First-principles data

formula	system	functional	remark	result
pristine RuAl(110)	surface Ru atom (bonded to 6 Al and 4 Ru, and to Cl of the adsorbate; level with the adsorbate-free surface's top heavy atom; one of 3 alike) beside reacted WCl6 (split into Cl4W (on Al and Ru) and 2 × Cl (on Al and Ru)), adsorption density 1.00 nm⁻²	r²SCAN ΔSCF on r²SCAN+rVV10 geometries	its lab check passed, but had no case like this; its calibration, in a metal, may not carry over; other products may be lower	core-level Ru 3d5/2 binding energy (from the Fermi level, calibrated to one measured line) 278.68 eV
O(2×2)/Ru(0001) surface with hcp-site O at 1/4 ML coverage	surface Ru atom (bonded to H and 9 Ru; 1.2 Å below the adsorbate-free surface's top heavy atom) beside adsorbed atomic H, adsorption density 0.99 nm⁻²	PBEsol ΔSCF on r²SCAN+rVV10 geometries	-	core-level Ru 3d5/2 binding energy (from the Fermi level, calibrated to one measured line) 279.54 eV; core-level Ru 3d5/2 binding-energy shift (relative to the substrate's own line) -0.46 eV